Relaxed structures from a DFT study of atomic H adsorbed on Rh(211) precovered with 11.2 H per nm²

They can include metastable forms and reference structures, such as a clean host or a free molecule. Learned potentials proposed many of the starting structures, and made any amorphous part.

A slab (H21Rh120), relaxed in rev-vdW-DF2 with the first 60 atoms held:
141
Lattice="13.4753 0 0 -2.6951 13.2031 0 0 0 22.5" pbc="T T F"
Rh 6.738 0 6
Rh -0.27 1.32 6
Rh 6.199 2.641 6
Rh -0.808 3.961 6
Rh 5.66 5.281 6
Rh -1.347 6.601 6
Rh 5.121 7.922 6
Rh -1.887 9.242 6
Rh 4.582 10.562 6
Rh -2.426 11.883 6
Rh 2.156 0.44 6.778
Rh 8.624 1.76 6.778
Rh 1.617 3.081 6.778
Rh 8.085 4.401 6.778
Rh 1.078 5.721 6.778
Rh 7.546 7.042 6.778
Rh 0.539 8.362 6.778
Rh 7.007 9.682 6.778
Rh 0 11.002 6.778
Rh 6.468 12.323 6.778
Rh 11.05 0.88 7.556
Rh 4.043 2.2 7.556
Rh 10.511 3.521 7.556
Rh 3.504 4.841 7.556
Rh 9.972 6.161 7.556
Rh 2.965 7.482 7.556
Rh 9.433 8.802 7.556
Rh 2.426 10.122 7.556
Rh 8.894 11.443 7.556
Rh 1.887 12.763 7.556
Rh 0 0 8.334
Rh 6.468 1.32 8.334
Rh -0.539 2.641 8.334
Rh 5.929 3.961 8.334
Rh -1.078 5.281 8.334
Rh 5.39 6.601 8.334
Rh -1.617 7.922 8.334
Rh 4.851 9.242 8.334
Rh -2.156 10.562 8.334
Rh 4.312 11.883 8.334
Rh 8.894 0.44 9.112
Rh 1.887 1.76 9.112
Rh 8.355 3.081 9.112
Rh 1.347 4.401 9.112
Rh 7.816 5.721 9.112
Rh 0.808 7.042 9.112
Rh 7.277 8.362 9.112
Rh 0.27 9.682 9.112
Rh 6.738 11.002 9.112
Rh -0.269 12.323 9.112
Rh 4.312 0.88 9.89
Rh 10.78 2.2 9.89
Rh 3.773 3.521 9.89
Rh 10.241 4.841 9.89
Rh 3.234 6.161 9.89
Rh 9.702 7.482 9.89
Rh 2.695 8.802 9.89
Rh 9.163 10.122 9.89
Rh 2.156 11.443 9.89
Rh 8.624 12.763 9.89
Rh 6.724 -0.001 10.647
Rh 13.193 1.32 10.648
Rh 6.186 2.64 10.642
Rh 12.651 3.957 10.646
Rh 5.645 5.28 10.649
Rh 12.115 6.6 10.642
Rh 5.106 7.919 10.649
Rh 11.577 9.24 10.644
Rh 4.569 10.561 10.643
Rh 11.035 11.883 10.646
Rh 2.134 0.437 11.411
Rh 8.596 1.75 11.425
Rh 1.594 3.079 11.413
Rh 8.057 4.393 11.417
Rh 1.047 5.715 11.41
Rh 7.524 7.037 11.412
Rh 0.511 8.354 11.418
Rh 6.977 9.679 11.417
Rh -0.029 10.996 11.416
Rh 6.437 12.322 11.426
Rh 11.053 0.881 12.191
Rh 4.047 2.202 12.184
Rh 10.513 3.518 12.185
Rh 3.506 4.843 12.189
Rh 9.975 6.162 12.18
Rh 2.968 7.48 12.189
Rh 9.437 8.804 12.183
Rh 2.429 10.122 12.183
Rh 8.895 11.445 12.186
Rh 1.88 12.761 12.184
Rh 6.434 1.331 13.02
Rh 12.909 2.646 13.028
Rh 5.901 3.947 13.031
Rh 12.383 5.28 12.998
Rh 5.359 6.595 13.022
Rh 11.828 7.905 13.03
Rh 4.817 9.244 13.03
Rh 11.285 10.552 13.021
Rh 4.284 11.861 13.02
Rh 10.75 13.199 13.018
Rh 1.31 4.398 13.749
Rh 0.774 7.031 13.75
Rh 8.858 0.434 13.79
Rh 1.873 1.762 13.771
Rh 8.333 3.092 13.755
Rh 7.806 5.719 13.77
Rh 7.263 8.359 13.771
Rh 0.259 9.677 13.772
Rh 6.716 10.985 13.756
Rh -0.291 12.32 13.768
H 7.125 0.079 14.204
H 1.093 0.227 14.449
H 6.487 6.825 14.45
H -1.059 10.78 14.447
Rh 4.265 0.874 14.465
Rh 10.775 2.217 14.477
H 0.543 2.863 14.459
Rh 3.744 3.505 14.467
H 7.014 4.184 14.46
Rh 10.23 4.853 14.458
Rh 3.213 6.157 14.476
Rh 9.669 7.474 14.461
H -0.535 8.142 14.457
Rh 2.661 8.805 14.467
H 5.934 9.46 14.46
Rh 9.136 10.104 14.465
Rh 2.11 11.43 14.465
Rh 8.622 12.746 14.476
H 8.991 1.842 14.954
H 1.445 5.796 14.962
H 6.839 12.392 14.955
H 11.649 0.999 15.41
H 11.102 3.663 15.424
H 9.465 11.537 15.438
H 4.516 2.293 15.481
H 4.023 4.938 15.456
H 10.475 6.269 15.468
H 3.478 7.594 15.457
H 9.912 8.896 15.478
H 2.9 10.222 15.482
H 2.244 12.836 15.522

A slab (H21Rh120), relaxed in rev-vdW-DF2 with the first 60 atoms held:
141
Lattice="13.4753 0 0 -2.6951 13.2031 0 0 0 22.5" pbc="T T F"
Rh 6.738 0 6
Rh -0.27 1.32 6
Rh 6.199 2.641 6
Rh -0.808 3.961 6
Rh 5.66 5.281 6
Rh -1.347 6.601 6
Rh 5.121 7.922 6
Rh -1.887 9.242 6
Rh 4.582 10.562 6
Rh -2.426 11.883 6
Rh 2.156 0.44 6.778
Rh 8.624 1.76 6.778
Rh 1.617 3.081 6.778
Rh 8.085 4.401 6.778
Rh 1.078 5.721 6.778
Rh 7.546 7.042 6.778
Rh 0.539 8.362 6.778
Rh 7.007 9.682 6.778
Rh 0 11.002 6.778
Rh 6.468 12.323 6.778
Rh 11.05 0.88 7.556
Rh 4.043 2.2 7.556
Rh 10.511 3.521 7.556
Rh 3.504 4.841 7.556
Rh 9.972 6.161 7.556
Rh 2.965 7.482 7.556
Rh 9.433 8.802 7.556
Rh 2.426 10.122 7.556
Rh 8.894 11.443 7.556
Rh 1.887 12.763 7.556
Rh 0 0 8.334
Rh 6.468 1.32 8.334
Rh -0.539 2.641 8.334
Rh 5.929 3.961 8.334
Rh -1.078 5.281 8.334
Rh 5.39 6.601 8.334
Rh -1.617 7.922 8.334
Rh 4.851 9.242 8.334
Rh -2.156 10.562 8.334
Rh 4.312 11.883 8.334
Rh 8.894 0.44 9.112
Rh 1.887 1.76 9.112
Rh 8.355 3.081 9.112
Rh 1.347 4.401 9.112
Rh 7.816 5.721 9.112
Rh 0.808 7.042 9.112
Rh 7.277 8.362 9.112
Rh 0.27 9.682 9.112
Rh 6.738 11.002 9.112
Rh -0.269 12.323 9.112
Rh 4.312 0.88 9.89
Rh 10.78 2.2 9.89
Rh 3.773 3.521 9.89
Rh 10.241 4.841 9.89
Rh 3.234 6.161 9.89
Rh 9.702 7.482 9.89
Rh 2.695 8.802 9.89
Rh 9.163 10.122 9.89
Rh 2.156 11.443 9.89
Rh 8.624 12.763 9.89
Rh 13.19 1.32 10.649
Rh 6.184 2.639 10.642
Rh 12.652 3.959 10.649
Rh 5.646 5.279 10.645
Rh 12.114 6.599 10.643
Rh 5.102 7.917 10.647
Rh 11.572 9.242 10.646
Rh 4.562 10.563 10.648
Rh 11.034 11.877 10.649
Rh 4.028 13.201 10.643
Rh 2.125 0.433 11.414
Rh 8.592 1.754 11.413
Rh 1.594 3.076 11.409
Rh 8.057 4.394 11.419
Rh 1.049 5.718 11.418
Rh 7.514 7.038 11.42
Rh 0.508 8.356 11.41
Rh 6.979 9.677 11.413
Rh -0.019 10.995 11.413
Rh 6.436 12.315 11.422
Rh 11.049 0.88 12.188
Rh 4.046 2.202 12.18
Rh 10.513 3.519 12.187
Rh 3.506 4.842 12.183
Rh 9.972 6.161 12.181
Rh 2.961 7.484 12.197
Rh 9.432 8.803 12.185
Rh 2.424 10.118 12.198
Rh 8.895 11.443 12.189
Rh 1.887 12.763 12.181
Rh 6.449 1.314 12.995
Rh 12.905 2.635 13.023
Rh 5.896 3.946 13.027
Rh 12.357 5.284 13.031
Rh 5.354 6.598 13.035
Rh 11.842 7.917 12.999
Rh 4.857 9.245 12.998
Rh 11.289 10.547 13.027
Rh 4.274 11.882 13.044
Rh 10.747 13.195 13.025
Rh 8.314 3.07 13.75
Rh 0.766 7.039 13.743
Rh 0.229 9.671 13.742
Rh 8.855 0.434 13.753
Rh 1.874 1.759 13.767
Rh 1.331 4.402 13.77
Rh 7.807 5.719 13.774
Rh 7.254 8.356 13.754
Rh 6.712 11.003 13.758
Rh -0.28 12.316 13.77
H 1.102 0.222 14.444
H 0.555 2.865 14.447
Rh 4.288 0.879 14.456
Rh 10.756 2.197 14.474
Rh 3.737 3.51 14.462
H 7.009 4.184 14.455
Rh 10.207 4.841 14.466
H 0.001 5.498 14.455
Rh 3.195 6.129 14.471
H 6.474 6.818 14.457
Rh 9.692 7.471 14.46
Rh 2.694 8.801 14.536
Rh 9.151 10.117 14.476
H -1.084 10.785 14.455
Rh 2.11 11.459 14.472
H 5.374 12.101 14.47
Rh 8.597 12.76 14.469
H 4.375 9.148 14.685
H 8.979 1.831 14.957
H 0.958 8.446 14.968
H 7.378 9.758 14.96
H 11.595 0.985 15.448
H 9.993 8.903 15.439
H 9.439 11.567 15.445
H 4.513 2.296 15.477
H 11.023 3.633 15.457
H 3.96 4.926 15.495
H 10.5 6.265 15.457
H 2.365 12.87 15.485
H 3.268 7.512 15.57
H 2.71 10.208 15.571

A slab (H21Rh120), relaxed in rev-vdW-DF2 with the first 60 atoms held:
141
Lattice="13.4753 0 0 -2.6951 13.2031 0 0 0 22.5" pbc="T T F"
Rh 6.738 0 6
Rh -0.27 1.32 6
Rh 6.199 2.641 6
Rh -0.808 3.961 6
Rh 5.66 5.281 6
Rh -1.347 6.601 6
Rh 5.121 7.922 6
Rh -1.887 9.242 6
Rh 4.582 10.562 6
Rh -2.426 11.883 6
Rh 2.156 0.44 6.778
Rh 8.624 1.76 6.778
Rh 1.617 3.081 6.778
Rh 8.085 4.401 6.778
Rh 1.078 5.721 6.778
Rh 7.546 7.042 6.778
Rh 0.539 8.362 6.778
Rh 7.007 9.682 6.778
Rh 0 11.002 6.778
Rh 6.468 12.323 6.778
Rh 11.05 0.88 7.556
Rh 4.043 2.2 7.556
Rh 10.511 3.521 7.556
Rh 3.504 4.841 7.556
Rh 9.972 6.161 7.556
Rh 2.965 7.482 7.556
Rh 9.433 8.802 7.556
Rh 2.426 10.122 7.556
Rh 8.894 11.443 7.556
Rh 1.887 12.763 7.556
Rh 0 0 8.334
Rh 6.468 1.32 8.334
Rh -0.539 2.641 8.334
Rh 5.929 3.961 8.334
Rh -1.078 5.281 8.334
Rh 5.39 6.601 8.334
Rh -1.617 7.922 8.334
Rh 4.851 9.242 8.334
Rh -2.156 10.562 8.334
Rh 4.312 11.883 8.334
Rh 8.894 0.44 9.112
Rh 1.887 1.76 9.112
Rh 8.355 3.081 9.112
Rh 1.347 4.401 9.112
Rh 7.816 5.721 9.112
Rh 0.808 7.042 9.112
Rh 7.277 8.362 9.112
Rh 0.27 9.682 9.112
Rh 6.738 11.002 9.112
Rh -0.269 12.323 9.112
Rh 4.312 0.88 9.89
Rh 10.78 2.2 9.89
Rh 3.773 3.521 9.89
Rh 10.241 4.841 9.89
Rh 3.234 6.161 9.89
Rh 9.702 7.482 9.89
Rh 2.695 8.802 9.89
Rh 9.163 10.122 9.89
Rh 2.156 11.443 9.89
Rh 8.624 12.763 9.89
Rh 13.191 1.318 10.649
Rh 6.187 2.639 10.644
Rh 12.655 3.959 10.643
Rh 5.645 5.282 10.646
Rh 12.114 6.6 10.647
Rh 5.108 7.922 10.648
Rh 11.577 9.241 10.642
Rh 4.566 10.559 10.646
Rh 11.035 11.882 10.649
Rh 4.03 13.201 10.642
Rh 2.134 0.436 11.412
Rh 8.597 1.752 11.418
Rh 1.587 3.078 11.417
Rh 8.056 4.395 11.416
Rh 1.047 5.721 11.426
Rh 7.524 7.038 11.411
Rh 0.51 8.352 11.425
Rh 6.985 9.681 11.413
Rh -0.028 10.994 11.417
Rh 6.437 12.316 11.41
Rh 11.053 0.879 12.189
Rh 4.047 2.202 12.183
Rh 10.514 3.52 12.183
Rh 3.505 4.844 12.186
Rh 9.965 6.16 12.184
Rh 2.968 7.482 12.191
Rh 9.437 8.804 12.184
Rh 2.428 10.12 12.184
Rh 8.896 11.445 12.189
Rh 1.89 12.763 12.18
Rh 6.439 1.304 13.03
Rh 12.903 2.643 13.03
Rh 5.895 3.951 13.021
Rh 12.369 5.259 13.02
Rh 5.36 6.598 13.018
Rh 11.824 7.933 13.02
Rh 4.823 9.247 13.028
Rh 11.291 10.548 13.031
Rh 4.298 11.881 12.998
Rh 10.749 13.196 13.022
Rh 8.859 0.429 13.75
Rh 6.701 10.999 13.749
Rh 1.873 1.757 13.77
Rh 8.344 3.075 13.772
Rh 1.326 4.383 13.756
Rh 7.795 5.718 13.768
Rh 0.773 7.036 13.79
Rh 7.264 8.364 13.771
Rh 0.248 9.694 13.755
Rh -0.279 12.321 13.77
H -0.96 6.68 14.204
H 1.097 0.224 14.45
H 7.027 4.178 14.447
H 6.483 6.828 14.448
Rh 4.278 0.873 14.461
H 7.55 1.54 14.457
Rh 10.746 2.204 14.467
H 0.544 2.859 14.46
Rh 3.746 3.503 14.465
Rh 10.195 4.829 14.465
Rh 3.232 6.144 14.476
Rh 9.655 7.475 14.465
Rh 2.69 8.819 14.477
H 5.933 9.465 14.459
Rh 9.134 10.107 14.467
H -1.071 10.785 14.46
Rh 2.145 11.454 14.458
Rh 8.603 12.759 14.476
H 1.45 5.79 14.956
H 0.906 8.444 14.955
H 6.835 12.397 14.962
H 4.075 4.935 15.438
H 3.564 7.6 15.409
H 3.017 10.264 15.424
H 11.564 0.993 15.456
H 4.522 2.295 15.478
H 10.985 3.62 15.482
H 10.33 6.234 15.521
H 9.906 8.895 15.481
H 9.414 11.54 15.455
H 2.389 12.871 15.468

A slab (H21Rh120), relaxed in rev-vdW-DF2 with the first 60 atoms held:
141
Lattice="13.4753 0 0 -2.6951 13.2031 0 0 0 22.5" pbc="T T F"
Rh 6.738 0 6
Rh -0.27 1.32 6
Rh 6.199 2.641 6
Rh -0.808 3.961 6
Rh 5.66 5.281 6
Rh -1.347 6.601 6
Rh 5.121 7.922 6
Rh -1.887 9.242 6
Rh 4.582 10.562 6
Rh -2.426 11.883 6
Rh 2.156 0.44 6.778
Rh 8.624 1.76 6.778
Rh 1.617 3.081 6.778
Rh 8.085 4.401 6.778
Rh 1.078 5.721 6.778
Rh 7.546 7.042 6.778
Rh 0.539 8.362 6.778
Rh 7.007 9.682 6.778
Rh 0 11.002 6.778
Rh 6.468 12.323 6.778
Rh 11.05 0.88 7.556
Rh 4.043 2.2 7.556
Rh 10.511 3.521 7.556
Rh 3.504 4.841 7.556
Rh 9.972 6.161 7.556
Rh 2.965 7.482 7.556
Rh 9.433 8.802 7.556
Rh 2.426 10.122 7.556
Rh 8.894 11.443 7.556
Rh 1.887 12.763 7.556
Rh 0 0 8.334
Rh 6.468 1.32 8.334
Rh -0.539 2.641 8.334
Rh 5.929 3.961 8.334
Rh -1.078 5.281 8.334
Rh 5.39 6.601 8.334
Rh -1.617 7.922 8.334
Rh 4.851 9.242 8.334
Rh -2.156 10.562 8.334
Rh 4.312 11.883 8.334
Rh 8.894 0.44 9.112
Rh 1.887 1.76 9.112
Rh 8.355 3.081 9.112
Rh 1.347 4.401 9.112
Rh 7.816 5.721 9.112
Rh 0.808 7.042 9.112
Rh 7.277 8.362 9.112
Rh 0.27 9.682 9.112
Rh 6.738 11.002 9.112
Rh -0.269 12.323 9.112
Rh 4.312 0.88 9.89
Rh 10.78 2.2 9.89
Rh 3.773 3.521 9.89
Rh 10.241 4.841 9.89
Rh 3.234 6.161 9.89
Rh 9.702 7.482 9.89
Rh 2.695 8.802 9.89
Rh 9.163 10.122 9.89
Rh 2.156 11.443 9.89
Rh 8.624 12.763 9.89
Rh 13.194 1.321 10.648
Rh 6.186 2.639 10.643
Rh 12.651 3.957 10.647
Rh 5.643 5.28 10.646
Rh 5.107 7.921 10.646
Rh 11.575 9.24 10.645
Rh 4.566 10.559 10.647
Rh 11.035 11.882 10.649
Rh 4.028 13.201 10.648
Rh 12.11 6.599 10.651
Rh 2.133 0.437 11.411
Rh 8.594 1.748 11.426
Rh 1.594 3.08 11.411
Rh 8.055 4.39 11.414
Rh 1.044 5.72 11.424
Rh 7.522 7.038 11.399
Rh 0.509 8.349 11.425
Rh 6.983 9.682 11.409
Rh -0.03 10.993 11.417
Rh 6.435 12.321 11.425
Rh 11.053 0.881 12.193
Rh 4.047 2.202 12.182
Rh 10.51 3.518 12.188
Rh 3.504 4.844 12.185
Rh 9.962 6.157 12.184
Rh 2.968 7.482 12.189
Rh 9.436 8.803 12.184
Rh 2.428 10.12 12.186
Rh 8.893 11.446 12.189
Rh 1.878 12.76 12.182
Rh 6.432 1.333 13.019
Rh 12.909 2.644 13.026
Rh 5.898 3.958 13.037
Rh 12.369 5.26 13.023
Rh 5.385 6.601 13
Rh 11.824 7.931 13.019
Rh 4.829 9.232 13.034
Rh 11.287 10.546 13.03
Rh 4.285 11.859 13.02
Rh 10.747 13.197 13.017
Rh 7.78 5.742 13.727
Rh 7.257 8.332 13.728
Rh 8.857 0.433 13.789
Rh 1.871 1.76 13.771
Rh 8.322 3.095 13.757
Rh 1.331 4.385 13.753
Rh 0.78 7.035 13.788
Rh 0.244 9.69 13.755
Rh 6.715 10.977 13.755
Rh -0.291 12.318 13.768
H 7.127 0.079 14.199
H -0.957 6.678 14.198
H 1.09 0.226 14.447
Rh 4.266 0.875 14.461
Rh 10.769 2.217 14.479
H 0.54 2.861 14.46
Rh 3.752 3.504 14.466
H 7 4.197 14.457
Rh 10.193 4.844 14.467
Rh 3.254 6.151 14.468
Rh 9.629 7.47 14.462
Rh 2.692 8.818 14.478
H 5.929 9.442 14.457
Rh 9.131 10.099 14.467
H -1.08 10.779 14.46
Rh 2.117 11.445 14.466
Rh 8.619 12.744 14.478
H 1.467 5.793 14.946
H 8.987 1.843 14.95
H 0.908 8.44 14.951
H 6.837 12.385 14.95
H 11.641 0.999 15.414
H 11.068 3.665 15.439
H 4.107 4.943 15.423
H 3.592 7.609 15.398
H 2.991 10.263 15.44
H 9.464 11.53 15.437
H 4.522 2.291 15.48
H 10.318 6.24 15.525
H 9.873 8.88 15.494
H 2.272 12.847 15.514
